Calculated properties

crystal, symmetry, case, functional, remark, result
amorphous HfO2/amorphous In3GaZn2O8 heterostructure, -, Zn atom (bonded to 3 O at 2.01 to 2.15 Å and 1 In at 2.65 Å; 1.7 Å from the defect's centre; 0.1 Å into the amorphous In3GaZn2O8 from the interface) at an O vacancy (charge 0; 0.4 Å into the amorphous HfO2 from the interface) in a stack, r²SCAN ΔSCF on HSE06 geometries, atoms' shifts narrowly missed their lab check; one small model of the interface, core-level Zn 2p binding-energy shift (relative to the mean line inside the amorphous In3GaZn2O8 without the defect) -0.07 eV
Al on the Si site at the coincidence interface between tetragonal WSi2(110) and N-terminated TiN(111), -, "A = 0.71 nm² per solute, coincidence lattice of 4:9 surface meshes, azimuthal rotation 0.2°, TiN strained by 1.2% and 0.4%", RPBE, "not checked against measurements; an idealized interface, with no sites tried inside the TiN", segregation energy from a substitutional site in bulk WSi2 (negative if bound) (most stable site) -0.62 eV
amorphous Ga2O3, -, "O atom (bonded to 3 Ga; 2.57 Å from the defect) at an O vacancy holding two H (charge 0; as two H on metals; the missing O was bonded to 3 Ga; nearest metals Ga at 1.8 Å, Ga at 1.9 Å, Ga at 2.0 Å, Ga at 2.8 Å and Ga at 3.2 Å)", r2SCAN meta-GGA, such values missed their lab check; a learned potential made the glass, quadrupole coupling C_Q of ¹⁷O 3.26 MHz; field-gradient asymmetry η 0.29
the reaction Mo((CH3)3CN)2(N(CH3)2)2(g) + 4 Si2Cl6(g) → MoSi2(s) + 6 SiCl4(g) + 2 CH3C(CH2)CH3(g) + 2 CH3NCH2(g) + 2 H2(g) + N2(g), -, -, optB88-vdW//rev-vdW-DF2, "this method missed its lab check, putting depositions too far uphill", electronic reaction energy 2.79 eV; reaction free energy with each gas at 1 bar (200 °C) -3.23 eV; reaction free energy with each gas at 1 bar (300 °C) -4.30 eV; reaction free energy with each gas at 1 bar (400 °C) -5.36 eV
a-InGaZnO (In:Ga:Zn = 2:3:1), -, "O atom (bonded to 1 In, 1 Ga and 2 Zn; 3.13 Å from the defect) at interstitial H (charge -1; as H on metal; nearest metals Zn at 1.6 Å, Zn at 1.8 Å, In at 2.6 Å, Ga at 3.1 Å and Ga at 3.4 Å)", r2SCAN meta-GGA, such values missed their lab check; a learned potential made the glass; usually not the lowest form at this charge; includes a lasting rearrangement of the glass, quadrupole coupling C_Q of ¹⁷O 1.91 MHz; field-gradient asymmetry η 0.69
bare (10-10) face of beta-Si3N4, -, "C atom (in C5H7O2; bonded to H and 2 C) of reacted acetylacetone (enol) (split into C5H7O2 (on Si) and H (on N)), surface coverage 0.76 nm⁻²", HSE06 ΔSCF on r²SCAN+rVV10 geometries, "its lab check passed, but had no case like this; other products may be lower; less sure, as electrons probably drifted into a level that the hole pulls down", "core-level C 1s binding energy (from the vacuum level of the adsorbate-free surface, calibrated to one measured line) 291.03 eV"
rock salt MgO, -, "(Al(Mg) + Ti(Mg)) complex, charge 0, spin 3/2, about C2v symmetry, nucleus: Mg with 6 O at 2.09 to 2.33 Å, 2.95 Å from the atom with the most spin, mean of 2 alike", DD-PBE0 on HSE06 geometries, -, quadrupole coupling eQVzz/h of ²⁵Mg 6.07 MHz; net spin on the atom (in its Voronoi cell) 0.034 electrons
reaction AlH2(iPr-amd)* → AlH(iPr-amd)* + H* on Al-terminated Ni2Al3(10-11), -, "iPr-amd: N,N'-diisopropylacetamidinate", rev-vdW-DF2, -, Al-H distance in the transition state (breaking bond) 2.36 Å; magnitude of the transition state's imaginary frequency (rigid slab) 25 cm-1; net Bader charge on the adsorbate in the transition state -1.19 e; zero-point correction to the forward barrier -0.02 eV
(101) surface of α-cristobalite SiO2 with a single-silanol density of 4.9 nm⁻², -, "surface O atom (bonded to Si, and to Ge of the adsorbate; 0.1 Å above the adsorbate-free surface's top heavy atom) beside the adsorbed product of the step O-Ge(OMe)3* + Sb(SiMe3)3 → O-Ge(OMe)2(Sb(SiMe3)2)* + SiMe3(OMe) (earlier: Ge(OMe)4 binds at O-H and loses OMe as MeOH), surface coverage 0.61 nm⁻²", r²SCAN ΔSCF on r²SCAN+rVV10 geometries, "its lab check passed, but had no case like this; the product may have lower forms", initial-state part of the O 1s shift (relative to the substrate's own line) -0.03 eV
hexagonal La2O3, P-3m1, "(Hf(La) + Hf(La)) complex, charge -1, spin 1/2, about C1 symmetry, nucleus: Hf with 5 O at 2.05 to 2.16 Å, part of the defect, 7.63 Å from the atom with the most spin", HSE06 hybrid DFT, this charge is never the stable one; the cell is far too small for this state; the isotropic part lacks core polarization, principal ¹⁷⁷Hf hyperfine value (smallest in size) 4.25 MHz; principal ¹⁷⁷Hf hyperfine value (middle in size) 4.29 MHz; principal ¹⁷⁷Hf hyperfine value (largest in size) 4.41 MHz
"HfO2(001) (monoclinic, fluorinated, bridging F: 7.6 nm⁻²)", -, "C atom (in C2H5O; bonded to 3 H and C) of reacted Si(OEt)4 (split into C6H15O3Si (on Hf and O) and C2H5O (on Hf)), surface coverage 0.95 nm⁻²", HSE06 ΔSCF on r²SCAN+rVV10 geometries, "not checked against measurements; one of several forms of this termination; the surface is metastable, as it has a lower form; other products may be lower", core-level C 1s binding-energy shift (relative to C bonded to 3 H and C in gaseous Si(OEt)4) -0.25 eV
Mo3Si, Pm-3n, Pd(Mo) defect, r2SCAN meta-GGA, -, Bader charge of Pd -0.63 e; magnetic moment of Pd 0 μB; relaxation volume 0.8 Å³; shortest Pd-Mo distance 2.52 Å; shortest Pd-Si distance 2.72 Å
gaseous TiH(vinyl)3, -, name: hydridotrivinyltitanium, binary-encounter-Bethe (BEB) theory on G0W0 levels//ωB97X-D3(BJ), not checked against measurements, total electron-impact ionization cross section at 70 eV 21.2 Å²; total electron-impact ionization cross section at 100 eV 20.4 Å²; total electron-impact ionization cross section at 200 eV 16.0 Å²; total electron-impact ionization cross section at 500 eV 9.29 Å²; total electron-impact ionization cross section at 1000 eV 5.61 Å²
amorphous Al2O3 bearing 7.2 OH groups per square nanometer, -, "surface O atom (bonded to 2 Al; 4.9 Å below the adsorbate-free surface's top heavy atom) beside reacted Mo(NtBu)2(NMe2)2 (turned into C12H31MoN4 (with H from the slab, on O)), surface coverage 0.45 nm⁻²", r²SCAN ΔSCF on r²SCAN+rVV10 geometries, "its lab check passed, but had no case like this; one small patch, and a learned potential made the glass; the surface is metastable, as it has a lower form; other products may be lower", "core-level O 1s binding energy (from the vacuum level of the adsorbate-free surface, calibrated to one measured line) 534.60 eV; core-level O 1s binding-energy shift (relative to the substrate's own line) -1.43 eV; initial-state part of the O 1s shift (relative to the substrate's own line) -1.31 eV; final-state (screening) part of the O 1s shift (relative to the substrate's own line) -0.12 eV"
a free-standing (-111) film of 6 cation layers cut from monoclinic (P21/c) Hf0.5Zr0.5O2, -, "Hf and Zr in alternate planes, bare, doped with 2 Dy for Hf and 1 O vacancy per 44 Å² cell, dopants in the middle layers", one-shot HSE06 on r²SCAN+rVV10 orbitals and geometries, not checked against measurements; the k-mesh can miss a band edge; 4f levels left out, ionisation energy (face with the higher vacuum level) 7.60 eV; ionisation energy (face with the lower vacuum level) 7.42 eV; electron affinity (face with the higher vacuum level) 2.77 eV; electron affinity (face with the lower vacuum level) 2.59 eV; computed band gap (counting any surface states) 4.8 eV
"aqueous conversion of Pt(OH)4(H2O)2, NO3⁻ and H⁺ into Pt(NO3)(OH)3(H2O)2 plus H2O", -, "ligand, in any protonation state: nitrate", LC-ωPBE-D3(BJ)/SMD//B3LYP-D4 with no outer waters and a literature proton hydration energy, "not checked against measurements, and ωB97M-V/SMD's mean absolute error on binding constants is 9.3 log units", log10 of the equilibrium constant at 25 °C 4.8
Ga-site vacancy close to the Al2SiO5/GaN(0001) interface, -, "6.1 Å into the GaN from interface 1 (Ga-face (0001) GaN against Al2SiO5), site bonded to 4 N", HISS, one site in one model; the defect moves or rebonds away from this site; not converged with the cell's size; a broken-symmetry spin state; the same calculation in HSE06 missed its lab check, effective correlation energy U (charge +2) 0.40 eV
wurtzite GaN, P63mc, "(Ca(Ga) + Mn(Ga)) complex, most stable configuration of each charge state", HSE06 hybrid DFT, not checked against measurements, "lowest principal value of the elastic dipole (positive if it expands the crystal) (charge +1, Fermi level at the valence band top) 7.4 eV; middle principal value of the elastic dipole (positive if it expands the crystal) (charge +1, Fermi level at the valence band top) 12.4 eV; highest principal value of the elastic dipole (positive if it expands the crystal) (charge +1, Fermi level at the valence band top) 14.6 eV"
single interstitial Ni atom in a-Hf2Si2O5N2, -, "net charge 0, mean of per-cell minimum-energy sites", r2SCAN meta-GGA, a learned potential made the glass, Bader charge of Ni 0.17 e; net spin moment 0.0 μB
diamond cubic Si, Fd-3m, "Al on Si's site next to interstitial Li, charge 0, C3v symmetry, local vibrational mode: the only one, shared by the defect's Al and Li", RPBE at r²SCAN's lattice, -, "harmonic wavenumber (64-site cell, one k-point) 540 cm-1"
w-AlN, -, "(Zn(Al) + V(N)) complex, total magnetic moment 0 μB for q = 0 and 1 μB for q = -1", r²SCAN + one-dimensional multiphonon theory with HSE06 coupling, "such values missed their lab check badly, and real capture can be far faster", direct multiphonon capture cross-section at 300 K (electron capture at charge 0) 1e-15 cm²
interstitial hydrogen in amorphous indium germanium oxide (In:Ge = 5:1), -, S4 (155-atom structural model), HSE06 (relaxed in HSE06) + transition-state theory with r²SCAN prefactors, "a learned potential made the glass; the activation energy is too high, to judge by measurements on In-Ga-Zn oxides", "activation energy of the defect's diffusivity (charge +1, 100 to 400 °C) 1.13 eV; log10 of the diffusivity's Arrhenius prefactor in cm²/s (charge +1, 100 to 400 °C) -2.0"
wurtzite BeO, -, P(Be) defect, G0W0@r²SCAN + r²SCAN relaxation energies, an unsure finite-size correction; the host's gap may be too narrow; not converged with the cell's size; not checked against measurements, transition level above valence band (-3/-5) 9.90 eV
gas-phase abstraction WH2Cp2 + O → WHCp2 + OH, -, -, transition-state theory with Eckart tunneling on ωB97M-V//ωB97X-D3(BJ), "not checked against measurements; in ωB97M-V at 300 °C it's limited by collisions, so only an upper bound; the pair may lose H2 instead; overstated, as the saddle lies below the reactants; the pair may be trapped as a complex; strong spin-orbit coupling is left out", "log10 of the rate constant in cm³ molecule⁻¹ s⁻¹ (100 °C, high-pressure limit) -9.2; log10 of the rate constant in cm³ molecule⁻¹ s⁻¹ (200 °C, high-pressure limit) -9.2; log10 of the rate constant in cm³ molecule⁻¹ s⁻¹ (300 °C, high-pressure limit) -9.2; log10 of the rate constant in cm³ molecule⁻¹ s⁻¹ (400 °C, high-pressure limit) -9.1"